Calculated properties

* cubic BN, Fe-for-B substitution, net spin moment: 0 μB for charge +1, 1 μB for charge 0, metastable defect configuration for charge 0: DFT-HSE06 (remark: a lower electronic state was found) mass-weighted displacement ΔQ between the charge states (+1/0) 0.89 amu^½ Å, largest displacement of an atom between the charge states (+1/0) 0.10 Å
* SiHCl3 adsorbed on bare β-Si3N4(0001), coverage 0.67 per nm², intact: rev-vdW-DF2//r2SCAN+rVV10 (remark: not checked against measurements; the surface is metastable, as it has a lower form; at best metastable, as a reacted form is lower in r2SCAN+rVV10) adsorption energy (negative if bound) -2.92 eV
* diamond (Fd-3m) with In on 1.56% of the C sites (2.8×10²¹ cm⁻³), periodic array of neutral dopants, at the undoped r2SCAN lattice, no spin-orbit coupling: HSE06 on r2SCAN geometries (remark: not checked against measurements) shift of the conduction band edge on doping (aligned at the host's cores) 0.048 eV, spectral weight kept by the conduction band edge 89 %, share of the conduction band edge on In 3.7 %, spin splitting of the conduction band edge (minority minus majority) 0.018 eV
* Re atom occupying an Ni site in amorphous Ni50Ta50, site average: DFT-r2SCAN (remark: this method missed its lab check; a learned potential made the glass; only 2 sites gave a value; sites were chosen for an easy hop of the host's atom) activation energy of the vacancy hop relative to Ni's own (barrier difference less binding) -0.29 eV
* the gas-phase protolysis SnClF3 + HF → SnF4 + HCl: PW6B95-D3(BJ)//ωB97X-D3(BJ) (remark: the same calculation in ωB97M-V missed its lab check on activation energies) activation enthalpy at 298 K (from separated reactants, singlet path) 50.2 kJ/mol
* In-Ga-Zn oxide (amorphous, 4:2:3 metal atomic ratio), O atom (neighbours Ga at 1.86 Å (which has 3 O), Zn at 2.04 Å (4 O), In at 2.21 Å (5 O), In at 2.29 Å (6 O); 3.42 Å from the defect) at an O vacancy holding one H (charge 0; as H on metal; the missing O was bonded to 1 In, 1 Ga and 2 Zn; nearest metals Zn at 1.8 Å, Ga at 1.9 Å, Zn at 2.1 Å, In at 2.6 Å and Zn at 3.3 Å): LAK on r2SCAN geometries (remark: not checked against measurements; a learned potential made the glass; it may ionize in a larger cell; this form is never the stable one in HSE06) isotropic ¹⁷O hyperfine coupling -94.0 MHz, principal ¹⁷O hyperfine value (smallest in size) -85.0 MHz, principal ¹⁷O hyperfine value (middle in size) -86.0 MHz, principal ¹⁷O hyperfine value (largest in size) -109 MHz
* interstitial N in the Mo(100) subsurface, 5.0 N/nm² adlayer (4 per cell), weakest-bound atom placed in its most stable position 2.15 to 4.3 Å beneath the surface, all others adsorbed: r2SCAN+rVV10 on rescaled rev-vdW-DF2 geometries (remark: the same calculation in rev-vdW-DF2 missed its lab check on pure metals) energy relative to N on the surface 2.08 eV
* MFM capacitor at V = 0 (film: Pca21 ZrO2 (001), both electrodes: Mo (110)), 8 cation planes thick, bcc Mo strained to fit the film, abrupt single-domain model, polarization counted from cubic fluorite, with 1/2 O removed for each outermost cation at its top interface, at the top electrode: TASK on r2SCAN+rVV10 geometries (remark: the same calculation in r2SCAN+rVV10 missed its lab check; includes any change in the interface's bonding) change in the electron barrier on polarization switching (pointing away from the electrode minus toward it) 0.35 eV
* near-interface P vacancy in a pseudomorphic In0.5Ga0.5P/GaAs(001) heterostructure, 3.5 Å from interface 1 on the In0.5Ga0.5P side, at a site with 2 Ga and 2 In nearest neighbours: DFT-r2SCAN (remark: one site in one model; the same calculation in HSE06 missed its lab check) transition level above valence band of GaAs (+1/0) 0.55 eV, transition level above valence band of GaAs (0/-1) 0.62 eV
* a-InZnO (In:Zn = 5:1), O atom (bonded to 3 In at 2.05 to 2.13 Å), defect-free quenched configuration #3: r2SCAN with semicore states (remark: such values missed their lab check; a learned potential made the glass) quadrupole coupling C_Q of ¹⁷O 3.89 MHz
* diamond-cubic Ge (Fd-3m), Si on Ge's site next to interstitial F, at the measured lattice, charge +1, C1 symmetry, local vibrational mode: the 3rd highest of 4, an asymmetric Ge-Si-Ge stretch: DFT-r2SCAN isotope shift of the harmonic wavenumber (³⁰Si in place of ²⁸Si at the defect's Si) -11.0 cm-1
* Mo on free-standing 1L h-BN with an H-passivated single-ring hexavacancy, one H on each of its 6 edge atoms, where the adatom comes to rest: r2SCAN+rVV10 shortest Mo-H distance 2.64 Å
* W_Si close to the Si4O5N2–Si(001) interface, site with 1 N and 3 O neighbors in amorphous Si4O5N2, 1.4 Å away from interface 2: DFT-r2SCAN (remark: one site in one model; the same calculation in HSE06 missed its lab check) transition level above valence band of Si (+1/0) 0.36 eV
* (0001)-oriented α-quartz SiO2 taken from a bare surface of siloxane bridges to a loading of 2.8 adsorbed HBr per nm², cell area 1.44 nm²: HSE06//r2SCAN+rVV10 (remark: a rebuilt layer, which a real surface needn't reach) shift of the vacuum level from the unmodified surface (against the potential deep in the slab) -0.33 eV
* gas-phase ion-pair formation e⁻ + TeCl(OSiMe3) → Te(OSiMe3)⁺ + Cl⁻ + e⁻: CCSD(T)//ωB97X-D3(BJ) (remark: not checked against measurements) thermochemical threshold energy at 0 K 7.07 eV
* GeTe (R3m), polar rhombohedral structure, in compression along [0001], other stresses relaxed: DFT-r2SCAN (remark: past the first instability in r2SCAN) stiffness of the softest long-wavelength acoustic wave (at 8% compressive strain) -934.3 GPa, stiffness of the softest long-wavelength acoustic wave (at 12% compressive strain) 15.3 GPa, stiffness of the softest long-wavelength acoustic wave (at 20% compressive strain) 9.8 GPa, stiffness of the softest long-wavelength acoustic wave (at 30% compressive strain) 12.2 GPa
* amorphous Ga-Zn oxide (Ga:Zn = 5:1), hydroxyl's H at interstitial H (charge -1; with two electrons trapped on metals): DFT-r2SCAN (remark: such values missed their lab check, which had only other elements; a learned potential made the glass; some sites may ionize in a larger cell; some sites aren't minima in HSE06; most sites include a lasting rearrangement of the glass) size of the quadrupole coupling C_Q of ²H (mean over 36 sites) 0.247 MHz, size of the quadrupole coupling C_Q of ²H (lowest of 36 sites) 0.100 MHz, size of the quadrupole coupling C_Q of ²H (highest of 36 sites) 0.310 MHz, scatter (1σ) of the size of the quadrupole coupling C_Q of ²H (over 36 sites) 0.054 MHz, size of the quadrupole coupling C_Q of ²H (mean over the 20 sites where its O is bonded to 2 Ga) 0.251 MHz, size of the quadrupole coupling C_Q of ²H (mean over the 6 sites where its O is bonded to 2 Ga and 1 Zn) 0.210 MHz
* the intermediate in the aqueous cleavage of the Ge-Ge bond of Ge(OGeH3)(GeH3)2-GeH3 (a cluster model of germanium under its native oxide) by OH⁻, 3 further explicit waters, etchant at 1 mol/L, direct path with no adduct; at this point: with the bond broken and a new group on the center: ωB97M-V/SMD//B3LYP-D4 (remark: a structure keeps a stray imaginary mode) intrinsic atomic orbital charge on the central Ge 0.89 e, intrinsic atomic orbital charge on the leaving Ge -0.40 e
* rutile GeO2, Al-for-Ge substitution neighboring a Ga-for-Ge substitution, charge 0, spin 1, about Cs symmetry, nucleus: O with 1 Ge at 1.95 Å, 1 Al at 2.00 Å and 1 Ga at 2.06 Å, with the most spin: r2SCAN on HSE06 geometries (remark: in a test radical the isotropic part was over 25% off the all-electron value) isotropic ¹⁷O hyperfine coupling a -45.4 MHz, axial ¹⁷O hyperfine coupling b (A∥ = a + 2b) -55.5 MHz
* gaseous Mo(NH2)2, name: diamidomolybdenum: binary-encounter-Bethe (BEB) theory on G0W0 levels//ωB97X-D3(BJ) (remark: not checked against measurements) peak total electron-impact ionization cross section 12.7 Å², electron energy at the peak of the ionization cross section 68 eV
* clean Ag(111) single-crystal surface, ordered monolayer of the phosphonic acid C6H6F9O3P (R-PO(OH)2 → RPO3H* + ½ H2, R = 1H,1H,2H,2H-perfluorohexyl), 2.78 × 10¹⁴ molecules/cm², 1 per cell: rev-vdW-DF2 (remark: not checked against measurements) reaction energy per molecule (from the uncoated surface and the gas, negative if favourable) -1.44 eV, reaction energy per area (from the uncoated surface and the gas, negative if favourable) -4.0 eV/nm², work function of the uncoated surface 4.77 eV
* splitting of surface-bound SiH3Cl into surface-bound SiH3 and Cl on the Co/Si-terminated (100) face of CoSi already carrying 3.4 CO adsorbates per square nanometer, A = 1.17 nm²: RPBE//rev-vdW-DF2 (remark: not checked against measurements; it may split as it lands) reaction energy (each species adsorbed separately) -0.06 eV
* alpha-Al2O3 (R-3c), interstitial Ru, charge -1, spin 1/2, about C1 symmetry, nucleus: Al with 6 O at 1.80 to 1.99 Å, 4.55 Å from the atom with the most spin: DFT-HSE06 (remark: this charge is never the stable one; the isotropic part lacks core polarization) isotropic ²⁷Al hyperfine coupling a 32.9 MHz, axial ²⁷Al hyperfine coupling b (A∥ = a + 2b) 1.77 MHz
* a-InGaO (In:Ga = 1:5), O atom (bonded to 1 In and 2 Ga; 2.48 Å from the defect) at interstitial H (charge -1; as H on metal; nearest metals Ga at 1.5 Å, Ga at 2.6 Å, Ga at 2.7 Å, In at 2.8 Å and Ga at 3.1 Å): DFT-r2SCAN (remark: such values missed their lab check; a learned potential made the glass; usually not the lowest form at this charge; includes a lasting rearrangement of the glass; the sign means little, as η is near 1) quadrupole coupling C_Q of ¹⁷O 5.23 MHz, field-gradient asymmetry η 0.95
* normal O site near the interface of an amorphous SiO2 film on amorphous InGaZnO4 (model 2), 2.9 Å into the amorphous SiO2 from interface 1, total charge +1, reaction: O-H → H on another O, sought towards the channel's middle: DFT-HSE06 (remark: one path at one site in one model; only one step of a longer route, starting from an intermediate; not checked against measurements) forward barrier 0.79 eV, reverse barrier 1.96 eV, reaction energy (final less initial state) -1.17 eV
* C54 TiSi2 (131) twin boundary with Mn substituting for Si, solute loading 1.37 atoms nm⁻², a the shortest axis, c the longest: LDA + Landauer transport (remark: the same calculation in r2SCAN missed its lab check on pure metals' clean boundaries; what a magnetic solute adds depends strongly on the functional; may not be converged) specific resistance of one spin channel alone (spin up) 3.80 fΩ m², specific resistance of one spin channel alone (spin down) 3.82 fΩ m²
* cristobalite-like GeSe2 (I-42d), Li-for-Ge substitution: DFT-HSE06 (remark: a charge may not be stable; the host's gap may be too narrow) transition level above valence band (+1/0) 0.76 eV, transition level below conduction band (+1/0) 1.69 eV, transition level above valence band (0/-1) 0.83 eV, transition level below conduction band (0/-1) 1.62 eV
* SiH2ClCH2CH3 + Zn(C2H5)2 → SiH2(CH2CH3)2 + Zn(C2H5)Cl (gas-phase ligand exchange): ωB97M-V//ωB97X-D3(BJ) (remark: not checked against measurements) reaction enthalpy at 298 K -68.1 kJ/mol, Gibbs energy of reaction at 100 °C and 1 bar -61.7 kJ/mol, Gibbs energy of reaction at 200 °C and 1 bar -60.2 kJ/mol, Gibbs energy of reaction at 300 °C and 1 bar -58.7 kJ/mol, Gibbs energy of reaction at 400 °C and 1 bar -57.2 kJ/mol
* AlN, Zr-for-Al substitution neighboring interstitial H, charge 0, Cs symmetry, local vibrational mode: the highest of 3, mainly a stretch of Zr-H: DFT-r2SCAN harmonic wavenumber 1859 cm-1, harmonic wavenumber (D in place of the defect's H) 1326 cm-1
* monoclinic ZrO2 (P21/c), F on O's site next to Nb on Zr's site, charge +1, spin 1/2, on the O site with 3 Zr at a mean 2.09 Å, about C1 symmetry, nucleus: Zr with 7 O at 2.05 to 2.29 Å, 3.37 Å from the atom with the most spin: r2SCAN on HSE06 geometries (remark: hardly checked against measurements for such a metal; the isotropic part lacks core polarization; in a test radical the isotropic part was over 25% off the all-electron value) axial ⁹¹Zr hyperfine coupling b (A∥ = a + 2b) -0.56 MHz
* reaction (CH3)2NNH2* → N(CH3)2* + NH2* on Ru(0001) precovered with 0.6 cymene per nm², 1.59 nm² cell, cymene: p-cymene: RPBE//rev-vdW-DF2 (remark: the clean surface's cell may differ in width) energy of the transition state less that on the clean surface, both relative to the gas 0.24 eV
* hydroxylated monoclinic HfO2(-111), with 2.3 terminal OH and 2.3 bridging OH per nm², C atom (in C13H17HfO; bonded to 3 H and C; one of 2 alike) of the adsorbed product of the step O-H* + Hf(MeCp)2Me(OMe) → O-Hf(MeCp)2(OMe)* + CH4, coverage 0.76 per nm²: r2SCAN ΔSCF on r2SCAN+rVV10 geometries (remark: not checked against measurements; the product may have lower forms) core-level C 1s binding-energy shift (relative to C bonded to 3 H and C in gaseous Hf(MeCp)2Me(OMe)) -0.24 eV